PBEsol run on Si: silicon with 2 Pt and 2 H added, in charge state −2, structure 4dc71c finished: relative energy (starting structure = 0) = -0.53 eV